Calculated properties

indium gallium oxide (amorphous, 1 In per 1 Ga), Ga atom (bonded to 4 O and 1 H; to 4 O without the defect; 1.71 Å from the defect) at an O vacancy holding one H (charge +1; as H on metal; the missing O was bonded to 3 Ga; nearest metals Ga at 1.7 Å, Ga at 2.0 Å, Ga at 2.3 Å, Ga at 3.3 Å and In at 3.5 Å) | HSE06 on r²SCAN geometries (remark: such values missed their lab check; a learned potential made the glass) | C_Q (e²qQ/h) of ⁷¹Ga: -22.1 MHz
amorphous indium gallium zinc oxide with an atomic ratio of In:Ga:Zn = 2:3:1, Ga atom (bonded to 4 O; 2.62 Å from the defect) at interstitial H (charge -1; as H on metal; nearest metals In at 2.0 Å, In at 2.0 Å, Ga at 2.6 Å, Zn at 3.2 Å and In at 3.3 Å) | r2SCAN (remark: such values missed their lab check; a learned potential made the glass; usually not the lowest form at this charge) | C_Q (e²qQ/h) of ⁷¹Ga: -16.7 MHz | quadrupolar asymmetry: 0.72
gallium zinc oxide (amorphous, 1 Ga per 1 Zn), Ga atom (bonded to 4 O at 1.81 to 1.87 Å), defect-free quenched configuration #6 | r2SCAN (remark: such values missed their lab check; a learned potential made the glass) | C_Q (e²qQ/h) of ⁷¹Ga: 13.5 MHz | quadrupolar asymmetry: 0.34
gallium zinc oxide (amorphous, 2 Ga per 1 Zn), Ga atom (bonded to 4 O at 1.82 to 1.88 Å) (the 2nd highest in coupling of 4 such), defect-free quenched configuration #3 | HSE06 on r²SCAN geometries (remark: such values missed their lab check; a learned potential made the glass; the sign means little, as η is near 1) | C_Q (e²qQ/h) of ⁷¹Ga: -13.8 MHz
amorphous Ga2O3, Ga atom (bonded to 4 O at 1.84 to 1.90 Å), defect-free, quenched sample 6 | r2SCAN (remark: such values missed their lab check; a learned potential made the glass) | C_Q (e²qQ/h) of ⁷¹Ga: -18.5 MHz | quadrupolar asymmetry: 0.73
indium gallium oxide (amorphous, 1 In per 5 Ga), Ga atom (bonded to 5 O at 1.91 to 2.00 Å), defect-free quenched configuration #6 | r2SCAN (remark: such values missed their lab check; a learned potential made the glass) | C_Q (e²qQ/h) of ⁷¹Ga: 14.6 MHz | quadrupolar asymmetry: 0.87
indium gallium oxide (amorphous, 1 In per 2 Ga), Ga atom (bonded to 4 O; 3.08 Å from the defect) at an O vacancy holding one H (charge -1; as H on metal; the missing O was bonded to 1 In and 2 Ga; nearest metals Ga at 1.6 Å, In at 1.7 Å, Ga at 2.1 Å, Ga at 3.2 Å and Ga at 3.8 Å) | HSE06 on r²SCAN geometries (remark: such values missed their lab check; a learned potential made the glass; metals trap two of the electrons, and in HSE06 such forms are almost never as stable as charge +1) | C_Q (e²qQ/h) of ⁷¹Ga: 19.4 MHz
amorphous Ga-Zn oxide (Ga:Zn = 5:1), Ga atom (bonded to 4 O; 3.08 Å from the defect) at an O vacancy holding two H (charge +2; as one H on metal and a hydroxyl; the missing O was bonded to 3 Ga; nearest metals Ga at 1.9 Å, Ga at 2.0 Å, Ga at 2.1 Å, Zn at 3.0 Å and Ga at 3.1 Å) | LAK on r²SCAN geometries (remark: such values missed their lab check; a learned potential made the glass) | C_Q (e²qQ/h) of ⁷¹Ga: 17.1 MHz
amorphous indium gallium zinc oxide with an atomic ratio of In:Ga:Zn = 3:2:1, Ga atom (bonded to 4 O at 1.83 to 1.89 Å) (the higher in coupling of 2 such), defect-free quenched configuration #8 | r2SCAN (remark: such values missed their lab check; a learned potential made the glass) | C_Q (e²qQ/h) of ⁷¹Ga: 15.3 MHz | quadrupolar asymmetry: 0.23
amorphous In-Ga oxide (In:Ga = 3:1), Ga atom (bonded to 4 O; 2.95 Å from the defect) at an O vacancy (charge +2; the missing O was bonded to 3 In; nearest metals In at 2.4 Å, In at 2.6 Å, In at 2.8 Å, In at 2.8 Å and Ga at 2.9 Å) | r2SCAN (remark: such values missed their lab check; a learned potential made the glass) | C_Q (e²qQ/h) of ⁷¹Ga: 8.0 MHz | quadrupolar asymmetry: 0.65
amorphous indium gallium zinc oxide with an atomic ratio of In:Ga:Zn = 4:1:1, Ga atom (bonded to 4 O at 1.82 to 1.88 Å), defect-free quenched configuration #7 | HSE06 on r²SCAN geometries (remark: such values missed their lab check; a learned potential made the glass) | C_Q (e²qQ/h) of ⁷¹Ga: 11.8 MHz
amorphous indium gallium zinc oxide with an atomic ratio of In:Ga:Zn = 10:1:1, Ga atom (with a share of the trapped electrons; neighbours O at 1.84, 1.88 and 1.91 Å; nearest metal In at 2.86 Å; 1.61 Å from the defect) at an O vacancy with one H 2.7 Å away (charge -1; as H on metal; the missing O was bonded to 3 In; the metals nearest to the vacant site are Ga at 1.6 Å, In at 2.1 Å, In at 2.1 Å, In at 2.2 Å and In at 3.9 Å) | HSE06 on r²SCAN geometries (remark: such values missed their lab check; a learned potential made the glass; it may ionize in a larger cell; metals trap two of the electrons, and in HSE06 such forms are almost never as stable as charge +1; the sign means little, as η is near 1) | C_Q (e²qQ/h) of ⁷¹Ga: -13.1 MHz | quadrupolar asymmetry: 0.90
amorphous indium gallium zinc oxide with an atomic ratio of In:Ga:Zn = 2:1:1, Ga atom (bonded to 5 O at 1.83 to 2.19 Å), defect-free quenched configuration #8 | r2SCAN (remark: such values missed their lab check; a learned potential made the glass) | C_Q (e²qQ/h) of ⁷¹Ga: -19.8 MHz | quadrupolar asymmetry: 0.46
amorphous indium gallium zinc oxide with an atomic ratio of In:Ga:Zn = 1:2:1, Ga atom (bonded to 5 O at 1.83 to 2.08 Å), defect-free quenched configuration #6 | HSE06 on r²SCAN geometries (remark: such values missed their lab check; a learned potential made the glass) | C_Q (e²qQ/h) of ⁷¹Ga: -20.1 MHz
amorphous indium gallium zinc oxide with an atomic ratio of In:Ga:Zn = 1:3:2, Ga atom (bonded to 5 O; 3.26 Å from the defect) at interstitial H (charge -1; as H on metal; nearest metals Ga at 1.6 Å, Zn at 1.8 Å, Ga at 3.1 Å, In at 3.2 Å and Ga at 3.3 Å) | LAK on r²SCAN geometries (remark: such values missed their lab check; a learned potential made the glass; usually not the lowest form at this charge; the sign means little, as η is near 1) | C_Q (e²qQ/h) of ⁷¹Ga: -19.1 MHz
gallium zinc oxide (amorphous, 1 Ga per 2 Zn), Ga atom (neighbours O at 1.83, 1.85, 1.87 and 1.92 Å; nearest metal Ga at 3.13 Å; 2.21 Å from the defect) at interstitial H (charge +1; as a hydroxyl; nearest metals Ga at 2.2 Å, Ga at 2.4 Å, Zn at 2.5 Å, Zn at 2.7 Å and Zn at 2.9 Å) | LAK on r²SCAN geometries (remark: such values missed their lab check; a learned potential made the glass) | C_Q (e²qQ/h) of ⁷¹Ga: 17.4 MHz | quadrupolar asymmetry: 0.58
amorphous indium gallium zinc oxide with an atomic ratio of In:Ga:Zn = 1:4:1, Ga atom (bonded to 4 O; 2.64 Å from the defect) at an O vacancy (charge +2; the missing O was bonded to 1 In and 2 Ga; nearest metals Ga at 2.1 Å, In at 2.1 Å, Ga at 2.6 Å, Ga at 3.0 Å and In at 3.5 Å) | r2SCAN (remark: such values missed their lab check; a learned potential made the glass) | C_Q (e²qQ/h) of ⁷¹Ga: 27.1 MHz | quadrupolar asymmetry: 0.52
indium gallium oxide (amorphous, 2 In per 1 Ga), Ga atom (bonded to 5 O; 3.83 Å from the defect) (the higher in coupling of 2 such) at interstitial H (charge -1; as H on metal; nearest metals Ga at 1.8 Å, In at 1.9 Å, Ga at 2.5 Å, Ga at 2.9 Å and Ga at 3.1 Å) | HSE06 on r²SCAN geometries (remark: such values missed their lab check; a learned potential made the glass; usually not the lowest form at this charge) | C_Q (e²qQ/h) of ⁷¹Ga: 21.1 MHz
amorphous indium gallium zinc oxide with an atomic ratio of In:Ga:Zn = 1:1:2, Ga atom (bonded to 4 O; 3.75 Å from the defect) at an O vacancy holding one H (charge +1; as H on metal; the missing O was bonded to 2 Ga and 1 Zn; nearest metals Ga at 1.7 Å, Zn at 2.1 Å, Ga at 2.4 Å, Zn at 3.5 Å and Zn at 3.6 Å) | HSE06 on r²SCAN geometries (remark: such values missed their lab check; a learned potential made the glass) | C_Q (e²qQ/h) of ⁷¹Ga: -9.8 MHz
amorphous indium gallium zinc oxide with an atomic ratio of In:Ga:Zn = 3:1:2, Ga atom (bonded to 4 O; 3.43 Å from the defect) at an O vacancy holding one H (charge -1; as H on metal; the missing O was bonded to 1 In and 2 Zn; nearest metals Zn at 1.8 Å, Zn at 2.0 Å, In at 2.1 Å, In at 3.3 Å and Ga at 3.4 Å) | HSE06 on r²SCAN geometries (remark: such values missed their lab check; a learned potential made the glass; it may ionize in a larger cell; metals trap two of the electrons, and in HSE06 such forms are almost never as stable as charge +1) | C_Q (e²qQ/h) of ⁷¹Ga: 22.8 MHz